DFT results

Calculations on Cd2Cs2I5Br (I4/mmm) with r2SCAN yield a highest zone-centre vibration of the computed cell of 139.9 cm⁻¹.

With PET-OMAD-S (machine-learned potential), we obtain for Sn3Si (P3m1) a highest zone-centre vibration of the computed cell of 311.1 cm⁻¹ and an energy of mixing from Si and Sn in the P63/mmc structure of 104.2 meV/atom.

Calculations on AlScGa2In4N8 (C2) with PBE yield a highest zone-centre vibration of the computed cell of 634.9 cm⁻¹ and an energy of mixing from In2GaAlN4 and In2GaScN4 in the I-4 structure of 8.818 meV/atom.

With rev-vdW-DF2, we obtain for Ga3InSb4 (P-43m) a highest zone-centre vibration of the computed cell of 175.4 cm⁻¹ and an energy of mixing from InSb and GaSb in the F-43m structure of 12.62 meV/atom.

With PET-OMat-S (machine-learned potential), we obtain for NaCl-type SnS a highest zone-centre vibration of the computed cell of 108.5 cm⁻¹.

With PBE, we obtain for Sn2TiO6 (C222) a highest zone-centre vibration of the computed cell of 916.7 cm⁻¹.

Calculations on zinc-blende AlN with MACE-MPA-0 (machine-learned potential) yield a highest zone-centre vibration of the computed cell of 712.6 cm⁻¹.

Calculations on GaAlIn2P4 (Pm) with GFN1-xTB (tight binding) yield a highest zone-centre vibration of the computed cell of 399.5 cm⁻¹ and an energy of mixing from InAlP2 and InGaP2 in the Pmn21 structure of -18.38 meV/atom.

Calculations on Hg3MgS2O2 (P3m1) with PBEsol yield a highest zone-centre vibration of the computed cell of 411.7 cm⁻¹.

With MACE-MPA-0 (machine-learned potential), we obtain for Ta2ScLaO8 (C2) a highest zone-centre vibration of the computed cell of 766.4 cm⁻¹.

Calculations on TaP (Fdd2) with PET-OMat-S (machine-learned potential) yield a highest zone-centre vibration of the computed cell of 399.4 cm⁻¹.

Calculations on Be2SeS (P-4m2) with PBEsol yield a highest zone-centre vibration of the computed cell of 643.0 cm⁻¹ and an energy of mixing from BeSe and BeS in the F-43m structure of 14.93 meV/atom.

With PBE, we obtain for a 2D sheet of Bi2Sb2Se2STe3 a highest zone-centre vibration of the computed cell of 228.3 cm⁻¹ and an energy of mixing from Bi2Sb2Se3Te3 and Bi2Sb2S3Te3 as such sheets of -0.882 meV/atom.

With r2SCAN+D3(BJ), we obtain for Ge3SnSi2N8 (Pm) a highest zone-centre vibration of the computed cell of 1021 cm⁻¹.

With PBEsol, we obtain for TiGeSi2N4O2 (P1) a highest zone-centre vibration of the computed cell of 1024 cm⁻¹.

With LDA, we obtain for Pb4SeS3 (Pm-3m) a highest zone-centre vibration of the computed cell of 121.3 cm⁻¹.

Calculations on SnPbCaSrO6 (Cm) with SevenNet-0+D3(BJ) (machine-learned potential) yield a highest zone-centre vibration of the computed cell of 651.7 cm⁻¹.

Calculations on CuAu-ordered Ga2PAs (P-4m2) with PBE yield a highest zone-centre vibration of the computed cell of 334.6 cm⁻¹.

With revPBE, we obtain for TlLi3Se3 (Pm-3m) a highest zone-centre vibration of the computed cell of 214.5 cm⁻¹.

Calculations on TiO2 (P3_121) with PBEsol yield a highest zone-centre vibration of the computed cell of 975.2 cm⁻¹.

With PET-MAD-S 1.6 (machine-learned potential), we obtain for Li3TlK2I3Br3 (Cm) a highest zone-centre vibration of the computed cell of 233.1 cm⁻¹.

Calculations on Zn2TeSe (P-4m2) with PBEsol yield a highest zone-centre vibration of the computed cell of 195.8 cm⁻¹ and an energy of mixing from ZnTe and ZnSe in the F-43m structure of 22.85 meV/atom.

With MACE-MPA-0 (machine-learned potential), we obtain for Cd2TeSe (P-4m2) a highest zone-centre vibration of the computed cell of 152.6 cm⁻¹ and an energy of mixing from CdTe and CdSe in the F-43m structure of 16.59 meV/atom.

Calculations on CdZnTe2 (P-4m2) with PBEsol yield a highest zone-centre vibration of the computed cell of 173.6 cm⁻¹ and an energy of mixing from ZnTe and CdTe in the F-43m structure of 10.28 meV/atom.

Calculations on GaAl3In2As6 (C2) with PBEsol yield a highest zone-centre vibration of the computed cell of 359.7 cm⁻¹ and an energy of mixing from InGa2As3 and InAl2As3 in the I-4m2 structure of 1.442 meV/atom.

With PBEsol, we obtain for Cu3TaSe3S (R3m) a highest zone-centre vibration of the computed cell of 401.8 cm⁻¹ and an energy of mixing from Cu3TaS4 and Cu3TaSe4 in the P-43m structure of -2.749 meV/atom.

With PBE, we obtain for Sn3Co4V4Si (P-43m) a highest zone-centre vibration of the computed cell of 326.5 cm⁻¹ and an energy of mixing from VCoSi and VCoSn in the F-43m structure of 29.85 meV/atom.

Calculations on zinc-blende ZnSe with PBEsol yield a highest zone-centre vibration of the computed cell of 216.1 cm⁻¹.

With PBEsol, we obtain for NbTaScYO8 (P2) a highest zone-centre vibration of the computed cell of 806.6 cm⁻¹.

With PBE, we obtain for SiGe3O8 (C2) a highest zone-centre vibration of the computed cell of 1028 cm⁻¹ and an energy of mixing from GeO2 and SiO2 in the P41212 structure of 7.843 meV/atom.

With PET-OMat-S (machine-learned potential), we obtain for LiCs2SbI5Br (Pm) a highest zone-centre vibration of the computed cell of 168.9 cm⁻¹.

Calculations on Ge2Sb2Se2S3 (Cm) with SevenNet-0 (machine-learned potential) yield a highest zone-centre vibration of the computed cell of 237.6 cm⁻¹.